Relaxed structures from a DFT study of a neutral B atom on Ge's site in clean Ge(001)-2×1

They can include metastable forms and reference structures, such as a clean host or a free molecule. Learned potentials proposed many of the starting structures, and made any amorphous part.

A slab (BGe111H16, net moment 1 μB), relaxed in r2SCAN+rVV10 with the first 32 atoms held:
128
Lattice="11.3144 0 0 0 11.3144 0 0 0 32.5" pbc="T T F"
H 3.415 0.586 6
H 9.072 0.586 6
H 5.071 2.242 6
H 10.728 2.242 6
H 0.586 3.415 6
H 6.244 3.415 6
H 2.242 5.071 6
H 7.899 5.071 6
H 3.415 6.244 6
H 9.072 6.244 6
H 5.071 7.899 6
H 10.728 7.899 6
H 0.586 9.072 6
H 6.244 9.072 6
H 2.242 10.728 6
H 7.899 10.728 6
Ge 4.243 1.414 7
Ge 9.9 1.414 7
Ge 1.414 4.243 7
Ge 7.072 4.243 7
Ge 4.243 7.072 7
Ge 9.9 7.072 7
Ge 1.414 9.9 7
Ge 7.072 9.9 7
Ge 0 0 8.414
Ge 5.657 0 8.414
Ge 2.829 2.829 8.414
Ge 8.486 2.829 8.414
Ge 0 5.657 8.414
Ge 5.657 5.657 8.414
Ge 2.829 8.486 8.414
Ge 8.486 8.486 8.414
Ge 1.415 1.413 9.818
Ge 7.071 1.415 9.825
Ge 4.243 4.243 9.824
Ge 9.9 4.242 9.818
Ge 1.414 7.072 9.824
Ge 7.073 7.07 9.818
Ge 4.243 9.9 9.818
Ge 9.9 9.9 9.824
Ge 2.83 0 11.228
Ge 8.486 0 11.237
Ge 0 2.827 11.224
Ge 5.658 2.831 11.24
Ge 2.828 5.657 11.237
Ge 8.486 5.656 11.229
Ge 0 8.487 11.239
Ge 5.657 8.484 11.224
Ge 4.239 1.412 12.646
Ge 9.905 1.419 12.643
Ge 1.408 4.237 12.641
Ge 4.248 7.076 12.643
Ge 9.896 7.067 12.645
Ge 1.419 9.907 12.647
Ge 7.065 9.895 12.641
Ge 7.075 4.25 12.651
Ge 0.003 0.006 14.06
Ge 2.817 2.821 14.055
Ge 8.499 2.836 14.058
Ge 5.657 5.665 14.064
Ge 11.313 5.651 14.055
Ge 2.842 8.496 14.055
Ge 8.472 8.475 14.054
Ge 5.656 11.31 14.055
Ge 7.082 1.411 15.45
Ge 1.427 7.068 15.445
Ge 9.895 9.891 15.445
Ge 1.407 1.419 15.492
Ge 4.236 4.237 15.454
Ge 9.902 4.25 15.491
Ge 7.06 7.078 15.497
Ge 4.245 9.909 15.489
Ge 5.658 2.818 16.845
Ge 0.002 8.473 16.838
Ge 2.826 0.004 16.908
Ge 0.003 2.842 16.918
Ge 2.834 5.659 16.866
Ge 8.475 5.656 16.908
Ge 5.653 8.503 16.925
Ge 8.494 11.305 16.859
Ge 4.261 1.438 18.295
Ge 9.882 1.399 18.292
Ge 7.036 4.219 18.289
Ge 1.433 4.278 18.318
Ge 4.221 7.065 18.309
Ge 9.914 7.092 18.282
Ge 1.384 9.874 18.274
Ge 7.085 9.94 18.319
Ge 5.666 0.041 19.743
Ge 8.412 2.761 19.698
Ge 2.902 2.895 19.716
Ge 5.642 5.64 19.716
Ge 11.304 5.682 19.725
Ge 2.755 8.445 19.711
Ge 8.542 8.529 19.706
Ge 11.312 11.297 19.694
Ge 1.504 1.387 21
Ge 9.879 4.169 21.01
Ge 7.153 7.039 21.03
Ge 4.244 9.843 21.026
Ge 4.273 4.278 21.244
Ge 1.359 7.076 21.225
Ge 9.909 9.943 21.192
Ge 7.006 1.461 21.263
Ge 0.04 2.766 22.361
Ge 5.677 8.413 22.393
Ge 2.922 0.011 22.451
Ge 8.471 5.491 22.518
Ge 8.421 11.287 22.631
Ge 2.798 5.683 22.651
Ge 11.295 8.548 22.667
Ge 5.79 3.044 22.772
B 7.077 4.398 23.784
Ge 9.802 1.543 23.933
Ge 1.358 4.131 23.937
Ge 4.121 1.617 24.038
Ge 4.199 7.195 24.008
Ge 9.648 7.256 24.005
Ge 6.993 9.771 23.971
Ge 1.535 9.958 24.009
Ge 6.337 6.157 24.611
Ge 10.573 5.155 24.693
Ge 0.645 0.793 24.82
Ge 8.697 3.565 24.847
Ge 4.891 10.734 24.756
Ge 2.332 2.511 25.61
Ge 7.858 7.994 25.572
Ge 3.268 8.971 25.596

A slab (BGe111H16), relaxed in r2SCAN+rVV10 with the first 32 atoms held:
128
Lattice="11.3144 0 0 0 11.3144 0 0 0 32.5" pbc="T T F"
H 3.415 0.586 6
H 9.072 0.586 6
H 5.071 2.242 6
H 10.728 2.242 6
H 0.586 3.415 6
H 6.244 3.415 6
H 2.242 5.071 6
H 7.899 5.071 6
H 3.415 6.244 6
H 9.072 6.244 6
H 5.071 7.899 6
H 10.728 7.899 6
H 0.586 9.072 6
H 6.244 9.072 6
H 2.242 10.728 6
H 7.899 10.728 6
Ge 4.243 1.414 7
Ge 9.9 1.414 7
Ge 1.414 4.243 7
Ge 7.072 4.243 7
Ge 4.243 7.072 7
Ge 9.9 7.072 7
Ge 1.414 9.9 7
Ge 7.072 9.9 7
Ge 0 0 8.414
Ge 5.657 0 8.414
Ge 2.829 2.829 8.414
Ge 8.486 2.829 8.414
Ge 0 5.657 8.414
Ge 5.657 5.657 8.414
Ge 2.829 8.486 8.414
Ge 8.486 8.486 8.414
Ge 1.415 1.414 9.818
Ge 7.071 1.415 9.825
Ge 4.243 4.243 9.824
Ge 9.899 4.243 9.818
Ge 1.414 7.072 9.824
Ge 7.071 7.071 9.818
Ge 4.242 9.9 9.818
Ge 9.901 9.9 9.824
Ge 2.829 0 11.227
Ge 8.486 0 11.237
Ge 0 2.828 11.224
Ge 5.658 2.831 11.239
Ge 2.829 5.657 11.237
Ge 8.485 5.656 11.226
Ge 0.001 8.487 11.239
Ge 5.656 8.486 11.225
Ge 4.239 1.411 12.644
Ge 9.905 1.419 12.643
Ge 1.409 4.237 12.642
Ge 7.077 4.249 12.65
Ge 4.248 7.077 12.644
Ge 9.894 7.066 12.642
Ge 1.419 9.906 12.647
Ge 7.066 9.895 12.642
Ge 0.004 0.008 14.059
Ge 2.82 2.821 14.056
Ge 8.497 2.834 14.06
Ge 5.661 5.666 14.061
Ge 11.309 5.651 14.053
Ge 2.84 8.495 14.058
Ge 8.474 8.476 14.054
Ge 5.655 11.311 14.056
Ge 4.238 4.242 15.45
Ge 1.416 7.071 15.443
Ge 9.893 9.897 15.443
Ge 1.414 1.415 15.492
Ge 7.076 1.413 15.454
Ge 9.906 4.244 15.49
Ge 7.067 7.075 15.496
Ge 4.248 9.905 15.49
Ge 11.311 8.485 16.84
Ge 2.832 0.001 16.913
Ge 0.011 2.837 16.917
Ge 5.654 2.827 16.852
Ge 2.826 5.659 16.855
Ge 8.482 5.652 16.908
Ge 5.66 8.498 16.922
Ge 8.487 11.308 16.861
Ge 4.264 1.438 18.302
Ge 9.889 1.393 18.289
Ge 7.044 4.219 18.295
Ge 1.447 4.269 18.314
Ge 4.215 7.06 18.292
Ge 9.921 7.091 18.28
Ge 1.392 9.87 18.281
Ge 7.093 9.93 18.324
Ge 5.675 0.043 19.741
Ge 8.434 2.765 19.699
Ge 2.89 2.879 19.734
Ge 5.617 5.631 19.701
Ge 0.017 5.693 19.708
Ge 2.772 8.442 19.709
Ge 8.538 8.508 19.713
Ge 11.307 11.291 19.697
Ge 1.448 1.412 21.031
Ge 9.874 4.227 20.997
Ge 7.059 7.082 21.022
Ge 4.21 9.889 21.027
Ge 1.395 7.061 21.225
Ge 9.928 9.909 21.194
Ge 7.04 1.447 21.255
Ge 4.282 4.254 21.251
Ge 2.887 0.052 22.449
Ge 11.305 2.838 22.386
Ge 8.451 5.599 22.437
Ge 5.627 8.473 22.4
Ge 8.458 11.268 22.624
Ge 2.823 5.662 22.673
Ge 0.019 8.52 22.669
Ge 5.83 3.022 22.756
B 7.13 4.365 23.767
Ge 4.202 1.541 24.013
Ge 9.888 1.455 23.96
Ge 1.393 4.109 23.978
Ge 9.76 7.114 23.96
Ge 4.254 7.16 24.016
Ge 7.07 9.728 23.978
Ge 1.614 9.869 24.031
Ge 8.907 3.643 24.515
Ge 6.436 6.155 24.552
Ge 0.788 0.729 24.783
Ge 4.979 10.668 24.779
Ge 10.75 5.164 25.008
Ge 7.971 7.93 25.491
Ge 2.426 2.456 25.559
Ge 3.346 8.918 25.625
